Calculated properties

We ran transition-state theory on rev-vdW-DF2//r²SCAN+rVV10 on the reaction Ru(cymene)(chd) → RuC16H20* + H* + H* (in which further bonds part too; Ru(cymene)(chd) = (1,3-cyclohexadiene)(p-cymene)ruthenium) on clean (110) surface of tungsten (lateral cell area 1.13 nm², under 10 Pa of gas) (remark: this method missed its lab check on sticking probabilities; from a constrained structure, not a true saddle; with estimated vibrations) and found that its log10 of the probability of reaction per gas-surface collision at 250 °C is 0.0.
We ran transition-state theory with Eckart tunneling on ωB97M-V//ωB97X-D3(BJ) on the gas-phase insertion reaction of SiF₂ with BCl₃ giving BCl₂SiClF₂ (remark: this method missed its lab check on rates; may be far slower at low pressure) and found that its log10 of the fraction of collisions leading to reaction at 100 °C (high-pressure limit) is -7.2, its log10 of the fraction of collisions leading to reaction at 200 °C (high-pressure limit) is -6.7, its log10 of the fraction of collisions leading to reaction at 300 °C (high-pressure limit) is -6.3 and its log10 of the fraction of collisions leading to reaction at 400 °C (high-pressure limit) is -6.0.
When the gas-phase silylation MoH2Cp2 + SiH4 → MoH(SiH3)Cp2 + H2 is calculated with transition-state theory with Eckart tunneling on ωB97M-V//ωB97X-D3(BJ) (remark: not checked against measurements), the log10 of the fraction of collisions leading to reaction at 100 °C (high-pressure limit) is -33.5, the log10 of the fraction of collisions leading to reaction at 200 °C (high-pressure limit) is -27.5, the log10 of the fraction of collisions leading to reaction at 300 °C (high-pressure limit) is -23.5 and the log10 of the fraction of collisions leading to reaction at 400 °C (high-pressure limit) is -20.6.
When the gas-phase silylation MoI4 + SiH4 → Mo(SiH3)I3 + HI is calculated with transition-state theory with Eckart tunneling on ωB97M-V//ωB97X-D3(BJ) (remark: not checked against measurements), the log10 of the fraction of collisions leading to reaction at 100 °C (high-pressure limit) is -20.3, the log10 of the fraction of collisions leading to reaction at 200 °C (high-pressure limit) is -16.5, the log10 of the fraction of collisions leading to reaction at 300 °C (high-pressure limit) is -14.0 and the log10 of the fraction of collisions leading to reaction at 400 °C (high-pressure limit) is -12.3.
We ran transition-state theory on r²SCAN+rVV10 on the reaction MoOCl4 → MoOCl3* + Cl* at a full inhibitor layer of trimethoxy(propyl)silane (bound by Si(nPr)(OMe)3 → SiC5H13O2* + CH2O* + ½ H2; 2.0 per nm²), less one molecule per cell, on clean (110) surface of molybdenum (lateral cell area 1.54 nm², under 10 Pa of gas) (remark: not checked against measurements; an upper limit; with estimated vibrations) and found that its log10 of the probability of reaction per gas-surface collision at 400 °C is 0.0.
When the ligand-exchange channel leading from Si(CH₃)₃(N(CH₃)₂) + AlCl₃ to SiCl(CH₃)₂(N(CH₃)₂) + Al(CH₃)Cl₂ in the gas phase is calculated with transition-state theory with Eckart tunneling on ωB97M-V//ωB97X-D3(BJ) (remark: not checked against measurements; the pair may be trapped as a complex), the log10 of the fraction of collisions leading to reaction at 100 °C (high-pressure limit) is -13.8, the log10 of the fraction of collisions leading to reaction at 200 °C (high-pressure limit) is -12.2, the log10 of the fraction of collisions leading to reaction at 300 °C (high-pressure limit) is -11.1 and the log10 of the fraction of collisions leading to reaction at 400 °C (high-pressure limit) is -10.4.
When the reaction O-H* + BCl3 → O-BCl2* + HCl on amorphous HfO₂ with 6.7×10¹⁴ OH/cm² (lateral cell area 1.19 nm², under 10 Pa of gas) is calculated with transition-state theory on r²SCAN+rVV10 (remark: this method missed its lab check on sticking probabilities; one patch of a glass that a learned potential made; the products lie above the transition state; the saddle covers only an earlier part of the step; with estimated vibrations), the log10 of the probability of reaction per gas-surface collision at 250 °C is 0.0.
We ran transition-state theory with Eckart tunneling on ωB97M-V//ωB97X-D3(BJ) on the gas-phase conversion of SiHCl₃ to SiHCl₂OCH₃ via protonolysis by CH₃OH with release of HCl (remark: this method missed its lab check on rates) and found that its log10 of the fraction of collisions leading to reaction at 100 °C (high-pressure limit) is -12.0, its log10 of the fraction of collisions leading to reaction at 200 °C (high-pressure limit) is -10.6, its log10 of the fraction of collisions leading to reaction at 300 °C (high-pressure limit) is -9.7 and its log10 of the fraction of collisions leading to reaction at 400 °C (high-pressure limit) is -9.0.
When the gas-phase conversion of TiBr₄ to TiBr₃Cl via protonolysis by HCl with release of HBr is calculated with transition-state theory with Eckart tunneling on ωB97M-V//ωB97X-D3(BJ) (remark: this method missed its lab check on rates), the log10 of the fraction of collisions leading to reaction at 100 °C (high-pressure limit) is -11.7, the log10 of the fraction of collisions leading to reaction at 200 °C (high-pressure limit) is -9.8, the log10 of the fraction of collisions leading to reaction at 300 °C (high-pressure limit) is -8.5 and the log10 of the fraction of collisions leading to reaction at 400 °C (high-pressure limit) is -7.6.
We ran transition-state theory with Eckart tunneling on ωB97M-V//ωB97X-D3(BJ) on the gas-phase protolysis MoO2F2 + HCl → MoO2ClF + HF (remark: this method missed its lab check on rates) and found that its log10 of the fraction of collisions leading to reaction at 100 °C (high-pressure limit) is -9.8, its log10 of the fraction of collisions leading to reaction at 200 °C (high-pressure limit) is -8.6, its log10 of the fraction of collisions leading to reaction at 300 °C (high-pressure limit) is -7.8 and its log10 of the fraction of collisions leading to reaction at 400 °C (high-pressure limit) is -7.2.
When the gas-phase reaction WCl5 + SiH(OSiH3)3 → WHCl4 + SiCl(OSiH3)3 (second reactant: a molecular model of a hydride; surface modeled: silica) is calculated with transition-state theory with Eckart tunneling on ωB97M-V//ωB97X-D3(BJ) (remark: not checked against measurements; strong spin-orbit coupling is left out), the log10 of the fraction of collisions leading to reaction at 100 °C (high-pressure limit) is -12.0, the log10 of the fraction of collisions leading to reaction at 200 °C (high-pressure limit) is -10.8, the log10 of the fraction of collisions leading to reaction at 300 °C (high-pressure limit) is -10.0 and the log10 of the fraction of collisions leading to reaction at 400 °C (high-pressure limit) is -9.4.
When the gas-phase ligand exchange Ni(CH2CHCH2)Cp + AlH3 → NiH(CH2CHCH2) + AlH2Cp is calculated with transition-state theory with Eckart tunneling on ωB97M-V//ωB97X-D3(BJ) (remark: not checked against measurements; in ωB97M-V at 300 °C it's limited by the products' separation, so only an upper bound; overstated, as the saddle lies below the reactants), the log10 of the fraction of collisions leading to reaction at 100 °C (high-pressure limit) is -13.4, the log10 of the fraction of collisions leading to reaction at 200 °C (high-pressure limit) is -10.2, the log10 of the fraction of collisions leading to reaction at 300 °C (high-pressure limit) is -8.0 and the log10 of the fraction of collisions leading to reaction at 400 °C (high-pressure limit) is -6.5.
When gas-phase ligand exchange between NbI₅ and Si₂H₆ to form NbHI₄ and SiH₃SiH₂I is calculated with transition-state theory with Eckart tunneling on ωB97M-V//ωB97X-D3(BJ) (remark: not checked against measurements), the log10 of the fraction of collisions leading to reaction at 100 °C (high-pressure limit) is -12.8, the log10 of the fraction of collisions leading to reaction at 200 °C (high-pressure limit) is -11.3, the log10 of the fraction of collisions leading to reaction at 300 °C (high-pressure limit) is -10.3 and the log10 of the fraction of collisions leading to reaction at 400 °C (high-pressure limit) is -9.6.
We ran transition-state theory on r²SCAN+rVV10 on the reaction [C6H6N]* + Mo(C6H6)2 → [C6H6N]Mo(C6H6)* + C6H6 at a full inhibitor layer of aniline (bound by aniline + OH* → C6H6N* + H2O; 4.5 per nm²) on amorphous Al₂O₃ with 7.2×10¹⁴ OH/cm² (lateral cell area 1.11 nm², under 10 Pa of gas) (remark: not checked against measurements; a higher saddle may lie on the way; a structure isn't fully relaxed; from a constrained structure, not a true saddle; one patch of a glass that a learned potential made; the slab has a lower form; with estimated vibrations) and found that its log10 of the probability of reaction per gas-surface collision at 250 °C is -50.3.
We ran transition-state theory with Eckart tunneling on ωB97M-V//ωB97X-D3(BJ) on the gas-phase silylation Zn(C2H5)2 + SiHCl3 → Zn(SiCl3)(C2H5) + C2H6 (remark: not checked against measurements) and found that its log10 of the fraction of collisions leading to reaction at 100 °C (high-pressure limit) is -24.8, its log10 of the fraction of collisions leading to reaction at 200 °C (high-pressure limit) is -20.9, its log10 of the fraction of collisions leading to reaction at 300 °C (high-pressure limit) is -18.3 and its log10 of the fraction of collisions leading to reaction at 400 °C (high-pressure limit) is -16.4.
We ran transition-state theory with Eckart tunneling on ωB97M-V//ωB97X-D3(BJ) on the reaction AlH(CH₃)₂(g) + SiH₂Cl₂(g) → AlH(SiHCl₂)(CH₃)(g) + CH₄(g) (remark: not checked against measurements) and found that its log10 of the fraction of collisions leading to reaction at 100 °C (high-pressure limit) is -23.2, its log10 of the fraction of collisions leading to reaction at 200 °C (high-pressure limit) is -19.5, its log10 of the fraction of collisions leading to reaction at 300 °C (high-pressure limit) is -17.0 and its log10 of the fraction of collisions leading to reaction at 400 °C (high-pressure limit) is -15.2.
When the reaction MoO2Cl2 → MoO2Cl* + Cl* on bare Ru(0001) (1.01 nm² cell, gas at 10 Pa) is calculated with transition-state theory on optB88-vdW//r²SCAN+rVV10 (remark: r2SCAN+rVV10 missed its lab check on sticking probabilities; an upper limit; no saddle was found), the log10 of the probability of reaction per gas-surface collision at 250 °C is 0.0.
When the gas-phase reaction Al(CH3CH(CH3)O)(CH3)2 + SiCl(OSiH3)3 → Al(CH3)2Cl + Si(OSiH3)3(OCH(CH3)2) (second reactant: a molecular model of a chloride; surface modeled: silica) is calculated with transition-state theory with Eckart tunneling on ωB97M-V//ωB97X-D3(BJ) (remark: not checked against measurements; overstated, as the saddle lies below the reactants), the log10 of the fraction of collisions leading to reaction at 100 °C (high-pressure limit) is -5.4, the log10 of the fraction of collisions leading to reaction at 200 °C (high-pressure limit) is -6.2, the log10 of the fraction of collisions leading to reaction at 300 °C (high-pressure limit) is -6.6 and the log10 of the fraction of collisions leading to reaction at 400 °C (high-pressure limit) is -6.8.
When the gas-phase abstraction pathway from GeH₄ + H to GeH₃ + H₂ is calculated with transition-state theory with Eckart tunneling on ωB97M-V//ωB97X-D3(BJ), the log10 of the fraction of collisions leading to reaction at 100 °C (high-pressure limit) is -2.7, the log10 of the fraction of collisions leading to reaction at 200 °C (high-pressure limit) is -2.4, the log10 of the fraction of collisions leading to reaction at 300 °C (high-pressure limit) is -2.1 and the log10 of the fraction of collisions leading to reaction at 400 °C (high-pressure limit) is -1.9.
When the gas-phase reaction HfI4 + Si(OH)(OSiH3)3 → Hf(OH)I3 + SiI(OSiH3)3 (second reactant: a molecular model of a lone silanol; surface modeled: silica) is calculated with transition-state theory with Eckart tunneling on ωB97M-V//ωB97X-D3(BJ) (remark: not checked against measurements; another of the model's groups binds in the highest saddle, which may lie too low), the log10 of the fraction of collisions leading to reaction at 100 °C (high-pressure limit) is -10.9, the log10 of the fraction of collisions leading to reaction at 200 °C (high-pressure limit) is -10.3, the log10 of the fraction of collisions leading to reaction at 300 °C (high-pressure limit) is -9.9 and the log10 of the fraction of collisions leading to reaction at 400 °C (high-pressure limit) is -9.6.
We ran transition-state theory with Eckart tunneling on ωB97M-V//ωB97X-D3(BJ) on the gas-phase abstraction Zn(CH3)2 + CH3 → Zn(CH2)(CH3) + CH4 and found that its log10 of the fraction of collisions leading to reaction at 100 °C (high-pressure limit) is -9.6, its log10 of the fraction of collisions leading to reaction at 200 °C (high-pressure limit) is -8.4, its log10 of the fraction of collisions leading to reaction at 300 °C (high-pressure limit) is -7.5 and its log10 of the fraction of collisions leading to reaction at 400 °C (high-pressure limit) is -6.9.
We ran transition-state theory with Eckart tunneling on ωB97M-V//ωB97X-D3(BJ) on gas-phase ligand exchange between IrCl₃ and Si₂H₆ to form IrHCl₂ and SiH₃SiH₂Cl (remark: not checked against measurements; in ωB97M-V at 300 °C it's limited by collisions, so only an upper bound; overstated, as the saddle lies below the reactants; strong spin-orbit coupling is left out) and found that its log10 of the fraction of collisions leading to reaction at 100 °C (high-pressure limit) is 0.0, its log10 of the fraction of collisions leading to reaction at 200 °C (high-pressure limit) is 0.0, its log10 of the fraction of collisions leading to reaction at 300 °C (high-pressure limit) is 0.0 and its log10 of the fraction of collisions leading to reaction at 400 °C (high-pressure limit) is -0.1.
We ran transition-state theory with Eckart tunneling on ωB97M-V//ωB97X-D3(BJ) on the gas-phase reaction HfCpCl3 + SiH3NHSiH3 → Hf(N(SiH3)2)CpCl2 + HCl (second reactant: a molecular model of an imide bridge; surface modeled: silicon nitride) (remark: not checked against measurements) and found that its log10 of the fraction of collisions leading to reaction at 100 °C (high-pressure limit) is -17.4, its log10 of the fraction of collisions leading to reaction at 200 °C (high-pressure limit) is -15.3, its log10 of the fraction of collisions leading to reaction at 300 °C (high-pressure limit) is -13.9 and its log10 of the fraction of collisions leading to reaction at 400 °C (high-pressure limit) is -12.9.
When the gas-phase ligand exchange Cu(acac)2 + SiH3N(CH3)2 → Cu(N(CH3)2)(acac) + SiH3OC(CH3)(CHC(CH3)(O)) (acac: acetylacetonate) is calculated with transition-state theory with Eckart tunneling on ωB97M-V//ωB97X-D3(BJ) (remark: not checked against measurements), the log10 of the fraction of collisions leading to reaction at 100 °C (high-pressure limit) is -16.2, the log10 of the fraction of collisions leading to reaction at 200 °C (high-pressure limit) is -14.2, the log10 of the fraction of collisions leading to reaction at 300 °C (high-pressure limit) is -12.8 and the log10 of the fraction of collisions leading to reaction at 400 °C (high-pressure limit) is -11.9.